First-principles data

- interstitial O at the asymmetric 40.5° grain boundary (5 -14 3)/(-5 -13 6) (Σ23) in bcc Mo, site ranked 45 of 86 from the most stable by a learned potential, 0.66 solute atoms per nm²: r²SCAN (remark: not checked against measurements) segregation energy from its most stable site in bulk Mo (negative if bound) -1.67 eV